First-principles data

compound  space group  theory  result
monoclinic SnY2Rb2Se5  P21/m  HSE06  calculated minimum direct band gap 1.50 eV
monoclinic TiCrO3F  Cc  PBE  heat of formation -2.65 eV/atom
monoclinic MnCuLiS2  P21/m  r2SCAN  maximum atomic magnetic moment μ_max 3.97 μB; volume magnetization μ0M 0.00 T; energetic preference for ferromagnetism over the lowest-lying alternative ordering -207 meV per magnetic atom
tetragonal La2NCl3  P42/mcm  r2SCAN+rVV10  magnetization M 0.00 μB/atom
rhombohedral W2CaO7  R-3m  HSE06  magnetization M 0.00 μB/atom
tetragonal Be3P2  I-42d  BEEF-vdW  heat of formation -0.27 eV/atom
tetragonal CrNiIO6  P42nm  r2SCAN+U  heat of formation -1.17 eV/atom
Co2FeSbO6  R3  the learned potential PET-OMATPES, at its own relaxed structure and not DFT's  V0 (MLIP-relaxed structure) 10.58 A^3/atom; MLFF-predicted E_form after MLFF relaxation -1.405 eV/atom; machine-learned force field energy above the hull of competing phases at MLFF-optimised geometries 29 meV/atom